First-principles data

Crystal & Space group & System & Method & Remark & Surface energy γ [J m-2] \\
\hline
La3RhPt2Sn3(10-10) & P-62m & slab thickness = 19.7 Å & DFT-PBEsol & - & 1.24 \\
Y2ScCu3 & P4/mmm & (110) surface, 9.5 Å film & DFT-r2SCAN & - & 1.20 \\
V8Co & I4/mmm & (110) surface, 6.2 Å film & DFT-HSE06 & doubtful: it includes the strain energy of another functional's geometry & 3.12 \\
PtAu(001) & P4/nmm & slab thickness = 8.1 Å & EAM (force field) & - & 0.22 \\
CaY3Zr2N6(100) & C2/m & slab thickness = 21.3 Å & HSE12s & doubtful: it includes the strain energy of another functional's geometry & 1.34 \\
rhombohedral samarium oxyfluoride(0001) & - & slab thickness = 12.8 Å & DFT-r2SCAN & doubtful: the cells may be in different spin or electronic states, so their differences needn't come from the stated change & 0.81 \\
KAuO2 & Cmcm & (100) surface, 4.3 Å film & r2SCAN+D4 & - & 0.25 \\
Sc3Ru3BP2(10-10) & P-62m & slab thickness = 22.6 Å & HSE12s & doubtful: it includes the strain energy of another functional's geometry & 2.34 \\